DFT results

HfTiN2 [P4/mmm] | DFT (PBEsol) | average volume per atom 10.4 Å^3/atom
SnSiGe2(11-20) surface [P3m1], d_slab = 4.1 Å, hydrogen termination | DFT (PBEsol) | calculated band-gap energy 2.48 eV
NbWS2Se2 [P3m1], Sb-for-Se substitution (Sb_{Se}) (next to 3 Nb), 12.5% Sb substitution | PBE+D3(BJ) | unit-cell edge length a 3.246 Å | cell length c 12.67 Å | doped-site bond distance d_avg, averaged over the 3 nearest neighbours 2.953 Å | atomic volume change ΔΩ/Ω_0 0.464 %
W3Mo4(110) surface [C2/m], t_film = 4.3 Å | DFT (PBEsol) | N(E) within ~0.2 eV of E_F 1.081 states/eV per atom
MoReS4 [Pm] | r2SCAN+D3(BJ) | unit-cell edge length a 5.522 Å | cell length b 3.149 Å | cell length c 6.383 Å | ρ_calc 6.408 g cm⁻³ | mean distance to the closest neighbouring atom 2.381 Å | lattice angle β of the conventional cell 106.7 degrees
YIrC2(010) surface [Amm2], t_film = 11.6 Å | PET-MAD-S 1.6 (machine-learned potential) | specific surface energy 2.20 J/m^2
CoNiSi4 [P4/mmm], (101) surface, 9.3 Å film | PW91 | WF 5.07 eV
Li5CuCl6 [P3m1], neutral Cl vacancy (site 4 of 6), 36-atom cell | vdW-DF | net μ_spin per cell 1 μ_B | largest on-site spin moment 0.397 μ_B
TiHfCN [P4/mmm], (110) surface, 6.7 Å film | r2SCAN meta-GGA | N(E) within ~0.2 eV of E_F 0.253 states/eV per atom
Cd3SSe2 [Immm], (001) surface, 11.8 Å film | r2SCAN meta-GGA | electron affinity (EA) 5.05 eV
bcc indium metal(111) surface, t_film = 9.7 Å | DFT (PBE) | WF 3.91 eV [lab value: In (phase not stated): work function 4.12 eV (polycrystal or average over low-index faces)]
hafnium indium carbide MAX phase(10-10) surface, t_film = 8.6 Å | DFT (PBE) | specific surface energy 2.30 J/m^2
NbVO5(100) surface [Pmn21], t_film = 5.6 Å | DFT (PBE) | mean distance to the closest neighbouring atom 1.738 Å | film thickness (nucleus to nucleus) 5.550 Å | smallest interatomic separation 1.594 Å
MgZn3Si4N8 [P1] | PET-MAD-S 1.6 (machine-learned potential) | heat of formation -1.10 eV/atom
HfGe2TiO8 [C222] | MACE-MPA-0 (machine-learned potential) | average volume per atom 12.0 Å^3/atom
In4GaPAs4 [R3m] | SevenNet-l3i5 (machine-learned potential) | average volume per atom 27.8 Å^3/atom
SnGeSiN4 [P21/m], (010) surface, 7.8 Å film | DFT (PBE) | calculated direct band gap 0.190 eV
Cu7Au2Zn3 [P321] | DFT (PBEsol) | calculated band-gap energy 0.00 eV
Ni2GeSi(001) surface [P21], t_film = 4.6 Å | DFT (PBE) | N(E) within ~0.2 eV of E_F 0.422 states/eV per atom
Al4P2AsSb [Pm], Sn-for-As substitution (Sn_{As}), 1-in-4 replacement | DFT (PBE) | substitutional energy 2.05 eV
C54-titanium disilicide(010) surface, t_film = 4.1 Å | DFT-LDA | WF 4.62 eV [lab value: TiSi2 (Fddd): work function 3.95 eV]
zincospiroffite (Zn2Te3O8), (001) surface plane, t_film = 5.8 Å | HSE06@PBE | IP 7.06 eV
La3CuGeSe7 [P63] | DFT (PBEsol) | calculated largest energy gap near the Fermi level 1.129 eV | calculated ε(lowest unoccupied) − ε(highest occupied) 1.129 eV [lab value: band gap 2.0 eV (hexagonal, approximate value)]
TiSi (titanium monosilicide), (100) thin film, thickness: approx. 13 Å | DFT (PBE) | WF 2.91 eV